{"compound": "Heusler Fe2TiAl", "system": "double counting: fixed, bands: pbesol, kelvin: 600", "method": "PBEsol+DMFT at 600 K with a fixed double counting", "smaller of the magnetic-ion shares of the valence and conduction band edge states in DMFT, taken as 0 when no gap exists or a wide band sets it [%]": 0.00}
{"compound": "BaMgP2", "space_group": "Pnma", "system": "(100) surface", "method": "r²SCAN+rVV10", "specific surface energy [J m⁻²]": 0.80}
{"compound": "ReMn2AlC(110) surface", "space_group": "P4/mmm", "method": "DFT (r2SCAN)", "vacuum work function [eV]": 3.59}
{"compound": "hexagonal BaTiS3(11-20) surface", "space_group": "P6_3cm", "method": "DFT (r2SCAN)", "specific surface energy [J m⁻²]": 0.31}
{"compound": "CuMnO2", "space_group": "Pnma", "method": "r²SCAN+U", "max. AM spin splitting [eV]": 0.12, "mean altermagnetic band splitting [eV]": 0.017, "altermagnetic (AM) stabilisation energy ΔE = min(E_non-AM) − min(E_AM) [meV per magnetic atom]": 1.6}
{"compound": "Zr3FeCo8Al4", "space_group": "Pm-3m", "method": "DFT (r2SCAN)", "mass density [g/cm3]": 7.15, "E_compound − E_competing phases [meV per atom]": 43, "cohesive energy E_c [eV atom⁻¹]": 5.05, "total density of states (TDOS) at E_F [per eV per atom]": 0.26}
{"compound": "CoC4", "space_group": "P-3m1", "method": "r²SCAN+rVV10", "volume [A^3/atom]": 7.8}
{"compound": "Zr6SnSi2", "space_group": "P-6", "method": "DFT (r2SCAN)", "net magnetic moment μ [μB/atom]": 0.00}
{"compound": "Sn2Nb2O5", "space_group": "C2/m", "method": "r²SCAN+rVV10", "mass density [g/cm3]": 5.56, "E_compound − E_competing phases [meV per atom]": 98, "cohesive energy E_c [eV atom⁻¹]": 6.04, "total density of states (TDOS) at E_F [per eV per atom]": 0.17}
{"compound": "Sr4NiO5", "space_group": "Pmmm", "method": "r²SCAN+U", "theoretical energy band gap [eV]": 0.88}
{"compound": "AuGeN", "space_group": "P2_1/m", "method": "DFT (r2SCAN)", "volume [A^3/atom]": 15.6}
{"compound": "ZnGe2P2", "space_group": "C2", "method": "r²SCAN+rVV10", "net magnetic moment μ [μB/atom]": 0.00}
{"compound": "Ti2Mn3Ge", "space_group": "P6_3/mmc", "method": "DFT (r2SCAN)", "shear modulus [GPa]": 92, "tensile modulus [GPa]": 209}
{"compound": "Cu2Mg3O5", "space_group": "C2/m", "method": "r²SCAN+U", "heat of formation [eV atom⁻¹]": -2.12}
{"compound": "LiNiOF", "space_group": "Pmmn", "method": "r²SCAN+U", "shear modulus [GPa]": 63, "tensile modulus [GPa]": 159}
{"compound": "Sc3VCr2CH", "space_group": "Fd-3m", "method": "DFT (r2SCAN)", "net magnetic moment μ [μB/atom]": 0.56}
{"compound": "Sr3MnO5", "space_group": "P4/mmm", "method": "r²SCAN+U", "net magnetic moment μ [μB/atom]": 0.00}
{"compound": "Mn4Fe3", "space_group": "I4/mmm", "method": "DFT (r2SCAN)", "net magnetic moment μ [μB/atom]": 0.44}
{"compound": "ScSi", "space_group": "I41/amd", "system": "no spin", "method": "DFT (r2SCAN)", "volume [A^3/atom]": 18.0}
{"compound": "MnRuO4", "space_group": "I4_1md", "method": "r²SCAN+U", "volume [A^3/atom]": 10.0}
{"compound": "RbInO2(101) surface", "space_group": "I-42d", "method": "r²SCAN+rVV10", "ionization potential [eV]": 3.64}
{"compound": "ordered Hf0.5Zr0.5Se", "space_group": "Pmmn", "method": "r²SCAN+rVV10", "heat of formation [eV atom⁻¹]": -1.20}
{"compound": "ScAlO3 perovskite", "space_group": "Pnma", "method": "DFT (r2SCAN)", "mass density [g/cm3]": 4.16, "E_compound − E_competing phases [meV per atom]": 150, "cohesive energy E_c [eV atom⁻¹]": 6.66, "experiment": "density 4.28 g/cm³ (perovskite)"}
{"compound": "RuVO4", "space_group": "I4_1md", "method": "r²SCAN+U", "net magnetic moment μ [μB/atom]": 0.17}